formula  space group  method  result
BaCoAm2S5  I4/mcm  HSE06  theoretical band gap 1.1 eV
CrRu  Cmmm  r2SCAN  field gradient Vzz (Cr) -2.78 ×10²¹ V/m²; field gradient's asymmetry (Cr) 0.24; quadrupole coupling size (Cr) 10.1 MHz; highest NQR line (Cr) 5.08 MHz; field gradient Vzz (Ru) 2.15 ×10²¹ V/m²; field gradient's asymmetry (Ru) 0.23
Ba4GeSI2  P2/m  r2SCAN+rVV10  mean Bader charge (Ba) 1.32 e; mean Bader charge (Ge) -2.09 e; mean Bader charge (S) -1.49 e; mean Bader charge (I) -0.84 e
Cm2Sn2O7  Fd-3m  r2SCAN shifted to the HSE06 gap  onset of direct absorption at 10 per μm 5.41 eV; direct absorption at 589 nm 0.00 per μm; efficiency of an ideal solar cell 0.5 μm thick by direct absorption 0.0 %
C₉H₁₁MnN₉O₂  C2/c  r2SCAN+rVV10  bulk modulus 18 GPa
C15H17CuN5O  P21  r2SCAN+rVV10 shifted to the HSE06 gap  onset of direct absorption at 1 per μm 2.92 eV; theoretical onset above band gap 0.09 eV; onset of direct absorption at 10 per μm 3.55 eV; direct absorption at 589 nm 0.00 per μm; efficiency of an ideal solar cell 0.5 μm thick by direct absorption 5.3 %
TiNi₄Ga  C2/m  r2SCAN  mean Bader basin volume (Ti) 8.9 Å³; mean Bader basin volume (Ni) 12.2 Å³; mean Bader basin volume (Ga) 12.3 Å³
Y₃Ru₃Zn₈  Immm  r2SCAN  elastic constant (C44) 42.6 GPa; elastic constant (C55) 52.4 GPa; elastic constant (C66) 61.6 GPa
TaNb₂W₃  P4/mmm  r2SCAN  permittivity at 633 nm (ε1) -4.4; permittivity at 633 nm (ε2) 17
NiGa(BO₃)₂  P-1  r2SCAN+U  nearest neighbours (B–O) 1.36 Å; nearest neighbours (Ni–O) 1.91 Å; nearest neighbours (Ga–O) 1.93 Å
K₂Na₃GaBr₆  C2/m  r2SCAN+rVV10  energy above hull 55 meV/atom; cohesive energy 3.05 eV/atom; density 3.28 g/cm³
Tl₃HgCd₂F₉  P-3m1  r2SCAN shifted to the HSE06 gap  onset of direct absorption at 1 per μm 5.58 eV; theoretical onset above band gap 0.86 eV; onset of direct absorption at 10 per μm 5.74 eV; direct absorption at 589 nm 0.00 per μm; efficiency of an ideal solar cell 0.5 μm thick by direct absorption 0.0 %